1. CuGa3As2Te2 (space group P-4m2): r²SCAN energy cost of the most favourable interchange of two atoms of different species 0.67 eV
2. CuHf3N (space group No. 63): r²SCAN energy cost of the most favourable interchange of two atoms of different species 3.83 eV
3. Ga2CoFe5 (space group No. 55): r²SCAN energy cost of the most favourable interchange of two atoms of different species 0.06 eV
4. wurtzite-stannite SnHgAg2Se4: r2SCAN+rVV10 energy cost of the most favourable interchange of two atoms of different species 0.13 eV
5. Ta5Ge3 (space group No. 140): r²SCAN energy cost of the most favourable interchange of two atoms of different species 3.63 eV
6. La2Ge3 (space group No. 2): r²SCAN (remark: another defect is cheaper) energy cost of the most favourable interchange of two atoms of different species 2.36 eV
7. In7Ni3 (space group No. 229): r²SCAN energy cost of the most favourable interchange of two atoms of different species 1.71 eV
8. In4Bi2S9 (space group No. 11): r2SCAN+rVV10 energy cost of the most favourable interchange of two atoms of different species 1.11 eV
9. MnPtSb (space group F-43m): r²SCAN energy cost of the most favourable interchange of two atoms of different species 2.16 eV
10. Pb2PtZr6 (space group No. 189): r2SCAN+rVV10 energy cost of the most favourable interchange of two atoms of different species 1.48 eV
11. α-MoSi2 (space group I4/mmm): r²SCAN energy cost of the most favourable interchange of two atoms of different species 6.02 eV
12. UFeGa5 (space group P4/mmm): r²SCAN energy cost of the most favourable interchange of two atoms of different species 1.92 eV
13. Cu3GeSe4 (space group No. 121): r²SCAN energy cost of the most favourable interchange of two atoms of different species 0.93 eV
14. HgAg4Si2S7 (space group No. 9): r²SCAN energy cost of the most favourable interchange of two atoms of different species -0.01 eV
15. BaAg2GeS4 (space group I-42m): HSE06 energy cost of the most favourable interchange of two atoms of different species 1.47 eV
16. Ir13Fe4Nd2 (space group No. 160): r²SCAN energy cost of the most favourable interchange of two atoms of different species 0.08 eV
17. Rh6LaGe3Si (space group No. 187): r²SCAN energy cost of the most favourable interchange of two atoms of different species 0.43 eV
18. Ga5Ni3Zr2 (space group No. 36): r²SCAN energy cost of the most favourable interchange of two atoms of different species 0.94 eV
19. AlLa (space group No. 63): r²SCAN energy cost of the most favourable interchange of two atoms of different species 2.10 eV
20. GdHg3 (space group P63/mmc): r²SCAN energy cost of the most favourable interchange of two atoms of different species 1.70 eV
21. AgZr3N (space group No. 63), elements: metals: r²SCAN energy cost of the most favourable interchange of two atoms of different species 2.89 eV
22. YMgGe (space group P-62m): r²SCAN energy cost of the most favourable interchange of two atoms of different species 1.39 eV
23. SnHgCuAgS4 (space group No. 82): r²SCAN energy cost of the most favourable interchange of two atoms of different species 0.14 eV
24. Mn3Co4Ga (space group Im-3m), elements: metals: r²SCAN energy cost of the most favourable interchange of two atoms of different species -0.42 eV
25. Co3Mn5 (space group No. 229), elements: metals: r²SCAN energy cost of the most favourable interchange of two atoms of different species -0.28 eV
26. Ba2Cu2HfS5 (space group C2/m): HSE06 energy cost of the most favourable interchange of two atoms of different species 1.49 eV
27. Ni3Sc (space group No. 221): r²SCAN energy cost of the most favourable interchange of two atoms of different species 2.15 eV
28. Al5Mn (space group No. 189): r²SCAN energy cost of the most favourable interchange of two atoms of different species 0.24 eV
29. Ca3Al2Si2 (space group Immm): r²SCAN energy cost of the most favourable interchange of two atoms of different species 0.48 eV
30. TaYN2 (space group No. 62): r²SCAN energy cost of the most favourable interchange of two atoms of different species 3.08 eV
31. NiRe3 (space group No. 59), elements: metals: r2SCAN+rVV10 energy cost of the most favourable interchange of two atoms of different species 1.19 eV
32. AlGa2Mn5 (space group No. 139): r²SCAN energy cost of the most favourable interchange of two atoms of different species -0.12 eV